With r²SCAN, we obtain for Ni₃Co₃Fe [R3] a shear modulus μ of 95 GPa and a Young's modulus of elasticity of 248 GPa.
With AFQMC on cohesion (against r²SCAN+rVV10), we obtain for fluorite-type BaF₂ a change in cohesive energy on going from DFT to auxiliary-field QMC of -0.20 eV/atom.
With r²SCAN, we obtain for ordered AlSb₀.₅P₀.₅ [I-42d] a shear modulus μ of 41 GPa and a Young's modulus of elasticity of 103 GPa.
Calculations on TiP₂S₆ [Fdd2] with HSE06 yield a calculated bandgap energy of 2.33 eV.